Crystal, Space group, Functional, "Computed k-mesh bandgap (can be wider than the actual bandgap, values under 0.1 eV given as 0) [eV]"
orthorhombic Mg5ZrCr4O15, "Pmm2, No. 25", PBE+U, 0.74
La3Fe5GeO14, P3, PBE+U, 2.45